Simulation summary

[AM05] HfCrRuAl in F-43m, (110) surface, 15.4 Å film: largest spin moment on one atom = 3.116 μB
[HSE06 hybrid DFT] TmVO4 in I41/amd, (100) surface, 7.1 Å film: largest spin moment on one atom = 1.956 μB
[r2SCAN meta-GGA] K2MnCl6 in Fm-3m: largest spin moment on one atom = 3.003 μB
[r2SCAN meta-GGA] MgO₄Os, slab model of the (010) surface, ~13 Å thick ({110} of the parent tetragonal lattice), outermost O replaced by S (remark: doubtful: the result may have an error that comes from the set-up or the analysis): largest spin moment on one atom = 0.778 μB
[HSE06 hybrid DFT] BaCoO₅Ta in C2/c, (010) slab, film thickness 9.5 Å: largest spin moment on one atom = 3.196 μB
[vdW-DF-C09] InMoO₄ in Cmmm, (010) slab, film thickness 6.8 Å: largest spin moment on one atom = 0.527 μB
[r2SCAN meta-GGA] Ba₂H₆Ru in Fm3̄m, neutral Ba vacancy (V_Ba), cell size N_atoms = 36 (remark: doubtful: the result may have an error that comes from the set-up or the analysis): largest spin moment on one atom = 0.310 μB
[rVV10] Mn₂NiO₈ in P3̄, two-dimensional crystal, layer count 1: largest spin moment on one atom = 1.296 μB
[DFT (PBEsol)] indium vanadate, slab model of the (001) surface, t ≈ 7 Å, outermost O atoms replaced with Se (remark: doubtful): largest spin moment on one atom = 0.748 μB
[HISS] scrutinyite-type stannic oxide, Ru-for-Sn substitution (Ru_Sn), on 1 of 8 sublattice sites (remark: doubtful: differences from other cells or methods may come from unequal k-meshes, smearings or other settings): largest spin moment on one atom = 1.427 μB
[HSE06 hybrid DFT] Ir₂O₁₂Y₅ in C2/m (remark: doubtful: the cell isn't fully relaxed): largest spin moment on one atom = 0.797 μB
[HISS] LaMnO₆Sb in P312, (112̄0) slab, film thickness 10.2 Å: largest spin moment on one atom = 2.787 μB